First-principles data

Formula	System	Method	Remark	Result
O vacancy near the interfaces of HfO2 over SiO2 on Si(110)	4.8 Å from interface 2 (first SiO2/HfO2 interface), on the a-HfO2 side, 3 Hf in the site's coordination shell	r²SCAN	one site in one model; one charge is only metastable; not converged with the cell's size; a lower structure may be missing; the same calculation in HSE06 missed its lab check	transition level above valence band of Si (+2/+1) 0.88 eV
Si DB backed by three Si atoms near the Si(001)/SiO2 interface, interface model 3	at a depth of 0.9 Å in the Si from interface 2	HSE	one site in one model; this method failed its lab check	transition level above valence band of Si (0/-1) 0.94 eV